First-principles data

At the rev-vdW-DF2//r2SCAN+rVV10 level, aniline adsorbed on Si(111), with one CH3 on each top Si atom (coverage 0.87 per nm², intact) (remark: not checked against measurements) shows an adsorption energy, defined as E(adsorbate/surface) − E(surface) − E(free adsorbate) of -0.39 eV.
At the rev-vdW-DF2//r2SCAN+rVV10 level, AlEt3 adsorbed on α-cristobalite SiO2(101) with 4.9 Si-CH3 per nm² (coverage 0.61 per nm², intact) (remark: not checked against measurements; counts from the monomer, though the vapour can be largely dimers) shows an adsorption energy, defined as E(adsorbate/surface) − E(surface) − E(free adsorbate) of -0.54 eV.
At the RPA@PBEsol//r2SCAN+rVV10 level, EtSH adsorbed on hydroxylated monoclinic HfO2(-111), with 2.3 terminal OH, 2.3 bridging OH and 2.3 H2O per nm² (coverage 0.76 per nm², intact) (remark: not checked against measurements) shows an adsorption energy, defined as E(adsorbate/surface) − E(surface) − E(free adsorbate) of -0.74 eV.
At the r2SCAN+rVV10//rev-vdW-DF2 level, Ni(CO)4* on Ni/Si-terminated NiSi(111) with Si* preadsorbed at 5.2 nm⁻² (1.16 nm² cell) (remark: the same calculation in rev-vdW-DF2 missed its lab check on clean surfaces; the surface itself rearranges; an adsorbed state may be short-lived) shows an energy of adsorption (negative = exothermic) of -0.73 eV and a ΔE_ads relative to the clean surface (positive = weaker adsorption) of 0.74 eV.
According to r2SCAN+rVV10, GeH4 adsorbate on a clean bixbyite Y2O3(111) slab (coverage 0.52 per nm², intact) (remark: not checked against measurements) has an adsorption energy, defined as E(adsorbate/surface) − E(surface) − E(free adsorbate) of -0.46 eV.
At the rev-vdW-DF2 level, CH2CCHCCH(ads) on Mo(321) (remark: this method missed its lab check) shows an energy of adsorption (negative = exothermic) of -5.95 eV and a reaction energy of formation from gaseous CH4 and gaseous H2 of 3.41 eV.
According to rev-vdW-DF2, SO2 adsorbed on bare NiAl(110) (coverage 1.08 per nm², intact) (remark: the same calculation in r2SCAN+rVV10 missed its lab check) has an adsorption energy, defined as E(adsorbate/surface) − E(surface) − E(free adsorbate) of -2.23 eV.
At the rev-vdW-DF2 level, CH3C(CH2)OH(ads) on Ru(10-15) (remark: this method missed its lab check) shows an energy of adsorption (negative = exothermic) of -1.94 eV and a ΔE_form with CH4, H2O and H2 gases as the energy reference of 1.40 eV.
According to r2SCAN+rVV10, Ti(NEtMe)4 adsorbed on bare C54-TiSi2(001) (coverage 0.64 per nm², intact) (remark: not checked against measurements; partly dissociated, with a bond stretched by over 18%; the thin slab distorts; the surface is metastable, as it has a lower form; at best metastable, as a reacted form is lower in r2SCAN+rVV10; a bond of the surface opens) has an adsorption energy, defined as E(adsorbate/surface) − E(surface) − E(free adsorbate) of -2.16 eV.
According to RPBE-D3//r2SCAN+rVV10, dicobalt hexacarbonyl tert-butylacetylene adsorbed on a free monolayer of MoS2, with one top S in 16 missing (coverage 0.72 per nm², intact) (remark: not checked against measurements) has an adsorption energy, defined as E(adsorbate/surface) − E(surface) − E(free adsorbate) of -0.95 eV.
According to HSE06-D3//r2SCAN+rVV10, MgCp2 adsorbed on hydroxylated α-Al2O3(0001), with 15.3 bridging OH per nm² (coverage 0.73 per nm², intact) (remark: not checked against measurements; partly dissociated, with a bond stretched by over 18%) has an adsorption energy, defined as E(adsorbate/surface) − E(surface) − E(free adsorbate) of -1.03 eV.
At the RPBE-D3//r2SCAN+rVV10 level, trimethyl(pyrrolidino)silane adsorbed on bare Cu2O(111) (coverage 0.81 per nm², intact) (remark: not checked against measurements) shows an adsorption energy, defined as E(adsorbate/surface) − E(surface) − E(free adsorbate) of -1.75 eV.
At the r2SCAN+rVV10 level, dicobalt hexacarbonyl tert-butylacetylene adsorbed on fluorinated monoclinic ZrO2(-111), with 18.0 F per nm² (coverage 0.75 per nm², intact) (remark: not checked against measurements; the surface is metastable, as it has a lower form) shows an adsorption energy, defined as E(adsorbate/surface) − E(surface) − E(free adsorbate) of -0.94 eV.
At the RPBE-D3//r2SCAN+rVV10 level, HfCl4 on an initially clean, non-crystalline InGaZnO4 surface (coverage 0.86 per nm², intact) (remark: not checked against measurements; one small patch, and a learned potential made the glass) shows an adsorption energy, defined as E(adsorbate/surface) − E(surface) − E(free adsorbate) of -2.77 eV.
According to r2SCAN+rVV10, SiHCl3 adsorbed on bare Cu(111) (coverage 1.14 per nm², intact) (remark: this method missed its lab check; at best metastable, as a reacted form is lower in r2SCAN+rVV10) has an adsorption energy, defined as E(adsorbate/surface) − E(surface) − E(free adsorbate) of -0.49 eV.
According to HSE06-D3//r2SCAN+rVV10, C2H6/fluorinated β-Ga2O3(010) (F_t 2.9 nm⁻², F_br 8.7 nm⁻²) (coverage 0.73 per nm², intact) (remark: not checked against measurements; the surface is metastable, as it has a lower form) has an adsorption energy, defined as E(adsorbate/surface) − E(surface) − E(free adsorbate) of -0.34 eV.